First-principles data

compound	symmetry	method	result
La4GeSe2S	Imma, no. 74	r2SCAN+rVV10	closest La–Ge contact distance 2.99 angstrom; closest La–S contact distance 3.00 angstrom; closest La–Se contact distance 3.08 angstrom
CaLa5Pt6	Immm, no. 71	r2SCAN	closest La–Pt contact distance 3.06 angstrom; closest Ca–Pt contact distance 3.22 angstrom
Li3In(AsO4)2	C2/m, no. 12	r2SCAN	closest As–O contact distance 1.65 angstrom; closest Li–O contact distance 1.91 angstrom; closest In–O contact distance 2.15 angstrom
SrSc4Ni5	P4/mmm, no. 123	r2SCAN	closest Sc–Ni contact distance 2.61 angstrom; closest Sr–Ni contact distance 3.20 angstrom
Gd2RuGa6	Fm-3m	r2SCAN	closest Ru–Ga contact distance 2.49 angstrom; closest Gd–Ga contact distance 3.11 angstrom
LaAu3Ga7	R-3c, no. 167	r2SCAN	closest Au–Ga contact distance 2.58 angstrom; closest La–Ga contact distance 3.28 angstrom
Cu2AgIn	Fm-3m, no. 225	r2SCAN	closest Cu–Ag contact distance 2.71 angstrom; closest Cu–In contact distance 2.71 angstrom
Ba3CaZn2	P4/mmm, no. 123	r2SCAN	closest Ba–Zn contact distance 3.47 angstrom; smallest calcium–calcium separation d_min 4.11 angstrom
Cs3PuF7	Cm, no. 8	r2SCAN+U	closest Pu–F contact distance 2.21 angstrom; closest Cs–F contact distance 2.82 angstrom
Ba2GaAmSe5	P-1, no. 2	r2SCAN+rVV10	closest Ga–Se contact distance 2.35 angstrom; closest Am–Se contact distance 2.87 angstrom; closest Ba–Se contact distance 3.24 angstrom
La3Au8Ge3	C2/m	r2SCAN	closest Au–Ge contact distance 2.52 angstrom; closest La–Au contact distance 3.12 angstrom
La3AuAl3Ge2	P-62m	r2SCAN	closest Au–Al contact distance 2.76 angstrom; closest Al–Ge contact distance 2.95 angstrom; closest La–Au contact distance 3.06 angstrom
Ru3Rh	Pmm2, no. 25	r2SCAN	smallest ruthenium–ruthenium separation d_min 2.64 angstrom; closest Ru–Rh contact distance 2.65 angstrom
LaAlNpO6	P-31c, no. 163	r2SCAN+U	closest Al–O contact distance 1.93 angstrom; closest Np–O contact distance 2.06 angstrom; closest La–O contact distance 2.45 angstrom
PbHf(AsO4)2	C2/m	r2SCAN	closest As–O contact distance 1.65 angstrom; closest Hf–O contact distance 2.02 angstrom; closest Pb–O contact distance 2.57 angstrom
Ag7Al3	Pmm2, no. 25	r2SCAN	closest Ag–Al contact distance 2.70 angstrom; smallest silver–silver separation d_min 2.84 angstrom
NbCo3	R-3m, no. 166	r2SCAN	smallest cobalt–cobalt separation d_min 2.43 angstrom; closest Nb–Co contact distance 2.55 angstrom
PON9	P21/c	r2SCAN+rVV10	smallest nitrogen–nitrogen separation d_min 1.12 angstrom; closest P–O contact distance 1.47 angstrom
C6H13Cl2CoN5O4	P-1, no. 2	r2SCAN+rVV10	closest Co–O contact distance 2.06 angstrom; closest H–Cl contact distance 2.18 angstrom
Na2Sn5Br12	C2/m, no. 12	r2SCAN+rVV10	closest Sn–Br contact distance 2.74 angstrom; closest Na–Br contact distance 2.84 angstrom
C16H12N3O4Re	P-1, no. 2	r2SCAN+rVV10	closest H–C contact distance 1.08 angstrom; closest C–O contact distance 1.16 angstrom; closest N–C contact distance 1.34 angstrom; closest Re–C contact distance 1.91 angstrom
FeIr7	Fm-3m, no. 225	r2SCAN	closest Fe–Ir contact distance 2.71 angstrom; smallest iridium–iridium separation d_min 2.71 angstrom
Cs3Th2PuSe6	C2/m	r2SCAN+rVV10	closest Th–Se contact distance 2.95 angstrom; closest Pu–Se contact distance 3.00 angstrom; closest Cs–Se contact distance 3.55 angstrom
SrIr2GaSi	P4/nmm	r2SCAN	closest Ir–Si contact distance 2.43 angstrom; closest Ir–Ga contact distance 2.56 angstrom; closest Sr–Ir contact distance 3.17 angstrom